Relaxed structures from a DFT study of interstitial K at the perfect screw dislocation in Si (Fd-3m)

They can include metastable forms and reference structures, such as a clean host or a free molecule. Learned potentials proposed many of the starting structures, and made any amorphous part.

The defect in the dipole's cell (KSi576, charge +1), relaxed in r2SCAN:
577
Lattice="20.3435 -18.8596 1.9249 19.8426 18.8596 -1.9245 0 0 15.3992" pbc="T T T"
Si 28.888 9.831 -0.947
Si 13.289 8.951 -0.689
Si 26.65 9.099 -0.722
Si 13.281 6.597 -0.626
Si 15.505 9.766 -0.551
Si 24.41 13.018 -0.572
Si 17.763 5.874 -0.46
Si 24.43 5.937 -0.524
Si 19.973 9.04 -0.491
Si 22.192 9.85 -0.532
Si 15.507 12.124 -0.519
Si 22.189 12.208 -0.482
Si 19.979 6.684 -0.448
Si 17.724 12.931 -0.443
Si 17.79 3.521 -0.321
Si 17.703 15.286 -0.314
Si 19.912 16.105 -0.291
Si 13.571 -0.453 0.047
Si 15.737 0.36 -0.032
Si 39.064 0.387 0.008
Si 19.852 18.457 -0.045
Si 5.596 0.442 0.081
Si 24.651 -3.497 0.394
Si 13.506 -2.81 0.358
Si 28.81 0.578 0.379
Si 5.485 2.785 0.358
Si 34.529 3.467 0.398
Si 26.873 -2.683 0.537
Si 32.309 2.639 0.55
Si 11.32 -3.697 0.645
Si 7.718 3.504 0.607
Si 11.308 -6.014 0.721
Si 7.71 5.878 0.703
Si 29.146 -6.689 0.841
Si 30.004 6.724 0.89
Si 30.016 9.073 0.943
Si 9.054 -6.672 1.048
Si 9.928 9.003 0.971
Si 9.926 6.641 1.05
Si 31.374 -5.962 1.203
Si 27.744 6.071 1.207
Si 12.168 9.729 1.198
Si 25.538 9.869 1.249
Si 31.374 -3.602 1.311
Si 12.204 2.674 1.348
Si 14.413 5.832 1.344
Si 25.541 12.23 1.306
Si 6.763 -2.66 1.379
Si 27.667 3.764 1.382
Si 16.632 6.641 1.439
Si 23.315 6.717 1.411
Si 16.628 8.997 1.389
Si 23.314 9.074 1.378
Si 18.847 9.805 1.433
Si 14.386 12.901 1.395
Si 4.544 -3.48 1.501
Si 33.589 -2.815 1.532
Si 14.426 3.477 1.49
Si 21.099 5.907 1.485
Si 18.841 12.16 1.475
Si 21.057 12.97 1.466
Si 10.286 -0.548 1.602
Si 18.91 2.735 1.638
Si 25.518 2.8 1.557
Si 21.118 3.55 1.617
Si 21.03 15.324 1.605
Si 33.51 -0.467 1.834
Si 25.497 0.437 1.841
Si 23.333 -0.381 1.916
Si 2.197 0.419 1.906
Si 12.407 0.352 1.882
Si 18.99 0.385 1.898
Si 35.723 0.359 1.918
Si 16.784 -0.432 1.951
Si 6.676 -0.337 2.027
Si 19.161 -16.121 2.182
Si 21.371 -15.304 2.202
Si 21.278 -3.54 2.206
Si 16.835 -2.783 2.183
Si 21.348 -12.949 2.333
Si 19.09 -6.7 2.337
Si 21.308 -5.894 2.347
Si 14.622 -3.584 2.289
Si 23.488 -2.723 2.252
Si 35.666 2.704 2.27
Si 4.361 3.575 2.284
Si 16.884 -12.22 2.377
Si 23.567 -12.148 2.407
Si 16.877 -9.859 2.426
Si 23.566 -9.791 2.439
Si 19.099 -9.056 2.382
Si 14.636 -5.936 2.421
Si 14.659 -13.024 2.472
Si 25.791 -6.63 2.51
Si 10.155 -2.769 2.512
Si 12.417 -9.073 2.631
Si 25.786 -8.986 2.576
Si 12.419 -6.728 2.634
Si 28.042 -3.499 2.576
Si 31.146 3.494 2.581
Si 28.029 -5.87 2.699
Si 8.813 2.865 2.654
Si 31.152 5.862 2.713
Si 8.711 0.561 2.931
Si 28.787 0.578 2.864
Si 28.885 9.857 2.92
Si 7.933 -5.856 3.041
Si 11.06 5.84 3.043
Si 32.523 -6.786 3.12
Si 28.901 2.886 3.133
Si 7.946 -3.49 3.156
Si 30.25 -2.786 3.218
Si 11.062 3.476 3.182
Si 13.289 6.611 3.23
Si 26.639 6.765 3.184
Si 13.289 8.966 3.164
Si 26.65 9.114 3.162
Si 24.426 5.947 3.337
Si 15.508 9.771 3.299
Si 22.188 9.844 3.317
Si 15.506 12.128 3.33
Si 24.405 13.01 3.27
Si 34.72 -3.601 3.449
Si 17.755 5.867 3.388
Si 19.973 6.679 3.399
Si 19.969 9.035 3.357
Si 22.186 12.201 3.366
Si 17.722 12.936 3.408
Si 3.395 -2.714 3.483
Si 15.562 2.694 3.473
Si 17.776 3.511 3.525
Si 24.422 3.591 3.475
Si 17.701 15.292 3.539
Si 36.93 -2.79 3.553
Si 22.222 2.771 3.57
Si 19.909 16.108 3.564
Si 26.752 -0.345 3.72
Si 3.242 -0.375 3.82
Si 36.887 -0.437 3.791
Si 15.609 0.353 3.827
Si 22.279 0.419 3.825
Si 39.09 0.385 3.838
Si 19.84 18.457 3.83
Si 13.383 -0.458 3.93
Si 20.094 -0.404 3.854
Si 5.408 0.438 3.898
Si 32.506 0.36 3.86
Si 22.495 -16.092 4.1
Si 18.038 -15.342 4.141
Si 17.951 -3.57 4.124
Si 20.161 -2.755 4.101
Si 30.394 -0.56 4.128
Si 24.634 -3.491 4.238
Si 13.493 -2.801 4.208
Si 5.473 2.795 4.208
Si 18.01 -12.986 4.28
Si 24.687 -12.932 4.334
Si 20.23 -12.178 4.268
Si 20.222 -9.822 4.308
Si 22.444 -9.019 4.349
Si 15.756 -6.724 4.333
Si 22.438 -6.66 4.297
Si 17.975 -5.924 4.256
Si 34.523 3.491 4.253
Si 13.54 -12.235 4.442
Si 15.759 -9.08 4.366
Si 24.661 -5.854 4.391
Si 26.854 -2.673 4.354
Si 32.302 2.684 4.403
Si 26.91 -12.154 4.505
Si 13.54 -9.881 4.506
Si 26.911 -9.8 4.516
Si 11.26 -3.518 4.46
Si 7.658 3.682 4.493
Si 11.267 -5.89 4.559
Si 7.669 5.999 4.567
Si 29.15 -6.696 4.687
Si 30.014 6.665 4.702
Si 29.141 -9.054 4.763
Si 9.931 9.012 4.818
Si 30.018 9.029 4.773
Si 9.048 -6.645 4.913
Si 9.923 6.656 4.893
Si 31.404 -6.039 5.013
Si 27.792 5.914 5.043
Si 31.418 -3.717 5.08
Si 27.788 3.542 5.14
Si 12.168 9.743 5.058
Si 25.518 9.899 5.102
Si 6.772 -2.691 5.201
Si 12.214 2.645 5.227
Si 14.412 5.82 5.196
Si 16.629 8.995 5.24
Si 23.306 9.078 5.231
Si 25.525 12.248 5.164
Si 14.388 12.902 5.248
Si 4.549 -3.495 5.34
Si 14.434 3.461 5.347
Si 21.089 5.911 5.336
Si 16.631 6.636 5.291
Si 23.303 6.721 5.264
Si 18.848 9.804 5.283
Si 18.845 12.161 5.324
Si 21.062 12.974 5.316
Si 33.599 -2.818 5.375
Si 25.564 2.791 5.385
Si 8.692 0.531 5.452
Si 18.895 2.735 5.486
Si 21.099 3.556 5.468
Si 21.04 15.33 5.453
Si 25.655 0.443 5.648
Si 33.668 -0.457 5.691
Si 6.571 -0.369 5.733
Si 18.967 0.384 5.729
Si 16.779 -0.437 5.757
Si 23.44 -0.376 5.753
Si 2.201 0.417 5.806
Si 35.832 0.36 5.769
Si 12.303 0.323 5.877
Si 19.168 -16.125 6.027
Si 21.379 -15.313 6.048
Si 16.826 -2.786 6.025
Si 14.616 -3.593 6.135
Si 21.284 -3.533 6.059
Si 23.498 -2.718 6.107
Si 35.677 2.701 6.108
Si 4.359 3.572 6.139
Si 21.354 -12.958 6.181
Si 16.885 -12.209 6.228
Si 19.1 -9.051 6.233
Si 19.092 -6.695 6.19
Si 21.312 -5.889 6.198
Si 14.663 -13.011 6.329
Si 23.573 -12.157 6.257
Si 16.879 -9.853 6.277
Si 23.565 -9.802 6.287
Si 14.633 -5.947 6.261
Si 12.407 -9.082 6.449
Si 25.792 -9.023 6.419
Si 12.409 -6.726 6.434
Si 25.784 -6.661 6.353
Si 28.007 -3.518 6.392
Si 8.822 2.752 6.361
Si 31.124 3.491 6.442
Si 28.011 -5.884 6.539
Si 10.165 -2.878 6.507
Si 30.37 -0.6 6.637
Si 31.135 5.861 6.564
Si 10.269 -0.574 6.782
Si 28.887 9.827 6.751
Si 7.914 -5.847 6.903
Si 30.255 -2.908 6.915
Si 11.042 5.839 6.885
Si 32.522 -6.771 6.981
Si 7.915 -3.485 7.038
Si 11.03 3.473 7.005
Si 26.64 6.75 6.964
Si 13.288 8.951 7.009
Si 26.65 9.096 6.973
Si 28.906 2.774 7.05
Si 13.281 6.598 7.074
Si 15.505 9.766 7.149
Si 24.406 13.024 7.132
Si 17.761 5.874 7.242
Si 24.43 5.936 7.173
Si 19.971 9.041 7.212
Si 22.189 9.852 7.172
Si 15.507 12.123 7.179
Si 22.186 12.21 7.221
Si 34.72 -3.601 7.294
Si 3.413 -2.715 7.327
Si 15.579 2.7 7.335
Si 24.428 3.58 7.297
Si 19.977 6.685 7.255
Si 17.723 12.93 7.257
Si 36.927 -2.789 7.408
Si 22.222 2.767 7.402
Si 17.787 3.521 7.384
Si 17.702 15.285 7.387
Si 19.911 16.105 7.411
Si 32.391 0.321 7.559
Si 22.282 0.414 7.635
Si 13.572 -0.453 7.749
Si 3.372 -0.373 7.681
Si 20.078 -0.405 7.685
Si 26.632 -0.385 7.678
Si 36.885 -0.439 7.675
Si 15.737 0.36 7.672
Si 39.07 0.386 7.707
Si 19.851 18.456 7.657
Si 5.596 0.443 7.781
Si 20.155 -2.755 7.948
Si 28.749 0.531 7.88
Si 22.491 -16.091 7.96
Si 18.043 -15.338 7.985
Si 17.944 -3.566 7.972
Si 18.014 -12.984 8.125
Si 20.232 -12.18 8.113
Si 22.435 -6.668 8.145
Si 17.967 -5.921 8.105
Si 24.634 -3.514 8.087
Si 13.506 -2.811 8.059
Si 5.486 2.786 8.057
Si 34.523 3.473 8.088
Si 24.689 -12.933 8.193
Si 20.222 -9.825 8.155
Si 15.753 -9.079 8.216
Si 22.443 -9.024 8.196
Si 15.747 -6.723 8.184
Si 24.657 -5.872 8.236
Si 26.853 -2.71 8.215
Si 32.303 2.646 8.218
Si 13.525 -12.224 8.292
Si 11.32 -3.698 8.345
Si 7.718 3.505 8.307
Si 26.904 -12.137 8.403
Si 13.524 -9.86 8.352
Si 26.907 -9.789 8.393
Si 11.307 -6.016 8.421
Si 7.71 5.878 8.402
Si 29.145 -6.693 8.528
Si 29.144 -9.054 8.613
Si 30.013 6.684 8.554
Si 30.02 9.043 8.627
Si 9.054 -6.675 8.748
Si 9.925 6.643 8.749
Si 9.926 9.005 8.669
Si 31.379 -5.975 8.854
Si 31.4 -3.624 8.901
Si 27.704 3.711 8.879
Si 27.758 6.031 8.87
Si 12.165 9.739 8.891
Si 25.539 9.868 8.943
Si 12.203 2.675 9.049
Si 14.41 5.837 9.046
Si 25.542 12.23 9.004
Si 6.762 -2.657 9.081
Si 16.631 6.642 9.141
Si 23.318 6.715 9.109
Si 16.626 8.998 9.091
Si 23.315 9.073 9.078
Si 18.845 9.806 9.135
Si 14.382 12.901 9.092
Si 4.542 -3.476 9.204
Si 33.594 -2.816 9.22
Si 25.542 2.796 9.221
Si 14.424 3.481 9.193
Si 21.101 5.906 9.185
Si 18.838 12.161 9.177
Si 21.054 12.971 9.168
Si 10.286 -0.547 9.302
Si 18.913 2.735 9.34
Si 21.123 3.55 9.319
Si 21.028 15.324 9.307
Si 33.496 -0.464 9.488
Si 25.502 0.436 9.529
Si 23.337 -0.383 9.615
Si 2.197 0.418 9.608
Si 12.406 0.353 9.583
Si 18.991 0.385 9.606
Si 35.717 0.356 9.6
Si 16.785 -0.433 9.655
Si 6.676 -0.335 9.729
Si 19.164 -16.122 9.876
Si 21.373 -15.306 9.9
Si 21.28 -3.541 9.906
Si 16.835 -2.785 9.885
Si 35.672 2.702 9.949
Si 21.347 -12.952 10.032
Si 19.089 -6.701 10.037
Si 21.308 -5.896 10.046
Si 14.622 -3.587 9.989
Si 23.491 -2.726 9.951
Si 4.361 3.573 9.984
Si 16.881 -12.218 10.074
Si 23.565 -12.153 10.106
Si 16.875 -9.86 10.124
Si 23.561 -9.798 10.138
Si 19.098 -9.057 10.08
Si 14.634 -5.941 10.12
Si 14.657 -13.023 10.166
Si 25.781 -6.649 10.207
Si 10.155 -2.769 10.212
Si 12.414 -9.083 10.325
Si 25.781 -9 10.274
Si 12.418 -6.735 10.332
Si 28.01 -3.542 10.252
Si 28.823 0.489 10.338
Si 31.135 3.493 10.257
Si 28.017 -5.901 10.392
Si 8.812 2.867 10.355
Si 31.147 5.86 10.406
Si 8.711 0.562 10.632
Si 28.891 9.845 10.604
Si 7.933 -5.857 10.739
Si 28.844 2.88 10.686
Si 11.059 5.843 10.743
Si 32.517 -6.774 10.804
Si 30.264 -2.975 10.823
Si 26.658 9.098 10.845
Si 7.946 -3.49 10.856
Si 11.06 3.478 10.882
Si 13.285 6.623 10.931
Si 26.649 6.745 10.851
Si 13.281 8.982 10.866
Si 24.435 5.94 11.031
Si 15.504 9.774 11
Si 22.189 9.843 11.017
Si 15.5 12.131 11.03
Si 24.406 13.007 10.968
Si 34.712 -3.602 11.144
Si 17.756 5.867 11.088
Si 19.974 6.678 11.099
Si 19.969 9.034 11.057
Si 22.186 12.2 11.066
Si 17.717 12.938 11.109
Si 3.393 -2.712 11.185
Si 15.564 2.694 11.173
Si 17.779 3.511 11.226
Si 24.453 3.585 11.157
Si 17.694 15.294 11.24
Si 36.923 -2.79 11.252
Si 22.245 2.769 11.263
Si 19.904 16.109 11.265
Si 26.8 -0.354 11.383
Si 30.48 -0.799 11.538
Si 3.241 -0.374 11.522
Si 36.873 -0.436 11.484
Si 15.608 0.354 11.528
Si 22.301 0.419 11.531
Si 32.526 0.355 11.536
Si 39.08 0.383 11.536
Si 19.833 18.458 11.53
Si 13.382 -0.459 11.63
Si 20.109 -0.402 11.559
Si 5.406 0.439 11.599
Si 22.494 -16.093 11.8
Si 18.042 -15.342 11.834
Si 17.956 -3.569 11.824
Si 20.167 -2.753 11.802
Si 24.646 -3.493 11.935
Si 13.492 -2.802 11.907
Si 5.472 2.795 11.909
Si 34.569 3.51 11.941
Si 18.009 -12.985 11.976
Si 24.686 -12.934 12.034
Si 20.229 -12.178 11.966
Si 20.222 -9.821 12.007
Si 22.445 -9.019 12.048
Si 15.758 -6.723 12.032
Si 22.44 -6.66 11.996
Si 17.977 -5.923 11.955
Si 26.872 -2.679 12.046
Si 13.537 -12.235 12.136
Si 15.759 -9.079 12.065
Si 24.664 -5.857 12.09
Si 32.352 2.749 12.083
Si 26.91 -12.157 12.205
Si 13.539 -9.881 12.203
Si 26.909 -9.803 12.217
Si 11.26 -3.52 12.158
Si 7.657 3.683 12.194
Si 11.267 -5.893 12.256
Si 7.669 6 12.269
Si 29.146 -6.7 12.39
Si 30.02 6.682 12.397
Si 29.139 -9.057 12.464
Si 9.93 9.015 12.522
Si 30.02 9.041 12.469
Si 9.05 -6.654 12.605
Si 9.922 6.659 12.595
Si 31.406 -6.058 12.719
Si 27.793 5.954 12.737
Si 31.415 -3.741 12.792
Si 12.163 9.755 12.769
Si 25.527 9.885 12.793
Si 6.772 -2.692 12.9
K 29.809 1.438 12.919
Si 12.213 2.645 12.926
Si 27.767 3.605 12.854
Si 14.41 5.824 12.893
Si 16.628 8.996 12.938
Si 23.311 9.073 12.928
Si 25.529 12.237 12.858
Si 4.55 -3.497 13.04
Si 14.433 3.463 13.045
Si 21.095 5.909 13.033
Si 16.631 6.637 12.99
Si 23.311 6.717 12.959
Si 18.848 9.805 12.982
Si 18.844 12.162 13.022
Si 14.384 12.905 12.952
Si 21.062 12.974 13.014
Si 33.591 -2.823 13.074
Si 25.57 2.798 13.091
Si 8.691 0.531 13.151
Si 18.906 2.736 13.183
Si 21.116 3.554 13.163
Si 21.039 15.33 13.151
Si 25.728 0.45 13.347
Si 33.653 -0.463 13.391
Si 6.571 -0.369 13.433
Si 18.972 0.385 13.428
Si 16.783 -0.436 13.455
Si 23.49 -0.368 13.453
Si 2.196 0.417 13.506
Si 35.822 0.356 13.469
Si 12.302 0.322 13.576
Si 19.165 -16.126 13.725
Si 21.376 -15.315 13.747
Si 16.829 -2.784 13.724
Si 14.618 -3.59 13.833
Si 21.299 -3.526 13.759
Si 23.519 -2.712 13.807
Si 35.679 2.697 13.812
Si 4.357 3.573 13.839
Si 21.351 -12.96 13.88
Si 16.892 -12.201 13.927
Si 19.105 -9.045 13.932
Si 19.099 -6.689 13.89
Si 21.319 -5.883 13.898
Si 14.668 -12.993 14.026
Si 23.57 -12.159 13.957
Si 16.883 -9.844 13.976
Si 23.562 -9.804 13.988
Si 14.635 -5.943 13.96
Si 12.412 -9.076 14.147
Si 25.788 -9.029 14.12
Si 12.411 -6.721 14.133
Si 25.779 -6.669 14.055
Si 27.985 -3.536 14.106
Si 8.822 2.752 14.061
Si 28.002 -5.897 14.245
Si 10.165 -2.88 14.205
Si 31.164 3.653 14.252
Si 31.151 5.981 14.296
Si 10.268 -0.576 14.481
Si 7.917 -5.853 14.597
Si 30.4 -0.767 14.593
Si 11.043 5.839 14.585
Si 32.512 -6.753 14.708
Si 7.916 -3.49 14.734
Si 30.241 -3.038 14.676
Si 11.03 3.473 14.704
Si 26.639 6.753 14.676
Si 34.71 -3.599 15.001
Si 3.413 -2.715 15.025
Si 15.581 2.7 15.03
Si 28.861 2.963 14.95
Si 24.437 3.581 15.008
Si 36.919 -2.786 15.111
Si 22.23 2.769 15.105
Si 32.408 0.294 15.296
Si 22.299 0.416 15.327
Si 3.371 -0.373 15.379
Si 20.09 -0.401 15.379
Si 36.877 -0.436 15.38
Si 26.698 -0.346 15.413
Si 20.162 -2.75 15.645
Si 22.488 -16.09 15.661
Si 18.045 -15.338 15.686
Si 17.95 -3.559 15.669
Si 18.014 -12.983 15.826
Si 20.232 -12.178 15.813
Si 22.441 -6.66 15.847
Si 17.974 -5.913 15.804
Si 24.688 -12.932 15.894
Si 20.225 -9.822 15.856
Si 15.766 -9.062 15.917
Si 22.446 -9.018 15.897
Si 15.755 -6.709 15.883
Si 24.665 -5.859 15.939
Si 13.555 -12.186 15.998
Si 26.904 -12.136 16.104
Si 13.539 -9.83 16.054
Si 26.906 -9.787 16.096
Si 29.144 -9.051 16.318
